Q: What does rSCAN give for Ba2 Hf1 O6 V1 (space group P4/mmm) (in the Ba<sub>2</sub>TiVO<sub>6</sub> lattice)?
A: The mean density of states in a window of roughly ±0.2 eV centred on E<sub>F</sub> is 0.195 states/eV per atom, the spin polarization near the Fermi level is 100 % and the largest on-site spin moment is 1.002 μ_B.

Task: estimate the GGA-PBE result for ordered W<sub>0.25</sub>Mo<sub>0.75</sub>N (space group P2/m) (uniaxial [010] strain of +2%).
Answer: mean density of states in a window of roughly ±0.2 eV centred on E<sub>F</sub> 0.441 states/eV per atom, strain energy 5.769 meV atom⁻¹ and σ (uniaxial, tension positive) 9.283 GPa